Computed values

## thermal ALD of Rh on the Rh(100) surface from cyclopentadienylrhodium dicarbonyl and O$_{3}$, doses: 10 Pa for 2 s then 100 Pa for 10 s, with 5 s purges
a mean-field microkinetic model on optB88-vdW//rev-vdW-DF2 (worse than guessing on published processes) results
remark: this model missed its lab check; the precursor already loosens a ligand as it lands; the model has no sink for the precursor's carbon, so any that stays limits growth; no sign that the precursor is stable; saturation is unsure, as dense layers rebuild the surface
highest temperature of the ALD window (scanned from 50 to 400 °C): 400 °C